La₄YON₄ (space group #12), (201) slab by r2SCAN+rVV10 => vacuum work function 2.35 eV
Ti2WN4 (space group Cmmm) by DFT (r2SCAN) => shear modulus of elasticity 156 GPa, Young's modulus (Y) 381 GPa
Cr₃Nb₉S₁₆ (space group #4) by DFT (r2SCAN) => compression modulus 97 GPa
ordered Hg₀.₂₅Cd₀.₅Zn₀.₂₅O (space group #7) by DFT (r2SCAN) => average volume per atom 15.3 Å3/atom